Simulation summary

r2SCAN predicts that MgTiB4 (space group P6/mmm) has a bulk modulus K of 193 GPa.
r2SCAN predicts that Ta6W5Rh (space group Immm) has an average Bader charge of Ta of 0.81 e, an average Bader charge of W of -0.71 e and an average Bader charge of Rh of -1.33 e.
r²SCAN+rVV10 predicts that triclinic KPH₂Cl₈ (space group P1̄, no. 2) has a m_e* (20° from [101̄]) of 2.0 mₑ, a m_e* (23° from [11̄0]) of 2.6 mₑ and a m_e* (17° from [110]) of 12 mₑ.
r²SCAN shifted to the HSE06 gap+SOC gives trigonal Cd₂PbCl₆ (space group P3̄1m, no. 162) a direct absorption onset at α = 1 μm⁻¹ of 3.91 eV, a calculated blueshift of the absorption onset from the bandgap of 0.02 eV, a direct absorption onset at α = 10 μm⁻¹ of 4.18 eV, an α_dir(589 nm) of 0.00 per μm and an ideal solar cell efficiency η (thickness L = 0.5 μm, direct absorption) of 0.1 %.
r²SCAN+rVV10 predicts that triclinic C₂₆H₂₄N₂O₄ (space group P1̄, no. 2) has an occupation n_2p per N atom of 3.6 and a centroid of the occupied N 2p PDOS (E_VBM = 0) of -3.85 eV.
r2SCAN gives tetragonal PdNi₄V₅ (space group P4/mmm, no. 123) (remark: metallic, and in good metals electrons carry most of the heat) a B/G ratio of 2.29, a v_l of 6.21 km/s, a transverse acoustic velocity of 3.26 km/s, a v_m of 3.65 km/s, a T_Debye of 472 K and a κ_min of 1.3 W m-1 K-1.
r2SCAN predicts that tetragonal Zn₉Cu₂Ba (space group I4₁/amd, no. 141) has an occupation n_5p per Ba atom of 6.0, a mean energy of the filled barium 5p states measured from the Fermi level of -13.20 eV, an occupation n_3d per Cu atom of 9.8, a mean energy of the filled copper 3d states measured from the Fermi level of -3.24 eV, an occupation n_3d per Zn atom of 10 and a mean energy of the filled zinc 3d states measured from the Fermi level of -7.44 eV.
r2SCAN predicts that monoclinic ZrSc₂YN₄ (space group P2/m, no. 10) has a DOS at the Fermi level of 0.15 per eV per atom.